Computed values

Q: What does r2SCAN meta-GGA give for LiScRhPt (space group F$\bar{4}$3m, No. 216)?
A: The incompressibility is 132 GPa.

Q: What does DFT-LDA give for AgAuSn (space group F$\bar{4}$3m, No. 216)?
A: The incompressibility is 103 GPa.

Q: What does r2SCAN meta-GGA give for CsGeSb (space group P6$_{3}$mc, No. 186) (lattice parameters set to CsSnSb values)?
A: The incompressibility is 14 GPa.

Q: What does GFN1-xTB (tight binding) give for Al2Ga2PAs3 (space group F-43m)?
A: The incompressibility is 63 GPa.

Task: estimate the PET-OMat-S (machine-learned potential) result for Nb$_{3}$Mn$_{8}$Zn (space group P3m1, No. 156).
Answer: incompressibility 190 GPa

Q: What does r2SCAN meta-GGA give for HfSiTe (space group P4/nmm, No. 129)?
A: The incompressibility is 44 GPa.

Task: estimate the r2SCAN meta-GGA result for LuNb$_{2}$Al$_{4}$ (space group I4/mmm, No. 139).
Answer: incompressibility 122 GPa

Q: What does PET-MAD-S 1.6 (machine-learned potential) give for HfTiAsSb (space group P6$_{3}$mc, No. 186)?
A: The incompressibility is 97 GPa.

Task: estimate the WC result for ZrFe$_{2}$Sn (space group Fm$\bar{3}$m, No. 225).
Answer: incompressibility 190 GPa

Task: estimate the GGA-PBEsol result for Li$_{3}$AgCl$_{4}$ (space group R3m, No. 160).
Answer: incompressibility 27 GPa

Task: estimate the GGA-PBEsol result for InGa$_{2}$Al$_{3}$P$_{6}$ (space group R3, No. 146) (lattice parameters set to InGa$_{2}$Al$_{3}$As$_{6}$ values).
Answer: incompressibility 48 GPa

Task: estimate the r2SCAN meta-GGA result for Zr$_{3}$TiAs$_{4}$ (space group P3m1, No. 156).
Answer: incompressibility 125 GPa

Q: What does r2SCAN meta-GGA give for Hf2NbAl (space group Cmcm)?
A: The incompressibility is 127 GPa.

Q: What does MACE-MPA-0 (machine-learned potential) give for CaBiS$_{2}$Br (space group C2/m, No. 12)?
A: The incompressibility is 29 GPa.

Task: estimate the GGA-PBEsol result for Ag$_{2}$AuIn (space group P4/mmm, No. 123) (lattice parameters set to Ni$_{2}$AuIn values).
Answer: incompressibility 350 GPa

Task: estimate the GGA-PBEsol result for PtPbO4 (space group P2/m).
Answer: incompressibility 142 GPa

Q: What does GGA-PBEsol give for KGaS2 (space group I-42d)?
A: The incompressibility is 32 GPa.

Task: estimate the GGA-PBEsol result for LiTiRhSn (space group F-43m).
Answer: incompressibility 142 GPa

Task: estimate the r2SCAN meta-GGA result for Ag$_{7}$Pb (space group Fm$\bar{3}$m, No. 225).
Answer: incompressibility 87 GPa

Task: estimate the HSE06 hybrid DFT result for GaVO$_{4}$ (space group Cmmm, No. 65) (lattice parameters set to GaTaO$_{4}$ values).
Answer: incompressibility 107 GPa

Q: What does PET-MAD-S 1.6 (machine-learned potential) give for HfWZr$_{2}$C$_{4}$ (space group R$\bar{3}$m, No. 166)?
A: The incompressibility is 234 GPa.

Q: What does r2SCAN meta-GGA give for L12 CrPt$_{3}$?
A: The incompressibility is 236 GPa.

Q: What does MACE-MPA-0 (machine-learned potential) give for Cu$_{2}$NiSn (space group P4/mmm, No. 123)?
A: The incompressibility is 127 GPa.

Task: estimate the MACE-MPA-0 (machine-learned potential) result for Fe$_{2}$PtAu$_{3}$Ir$_{2}$ (space group Pmmm, No. 47).
Answer: incompressibility 196 GPa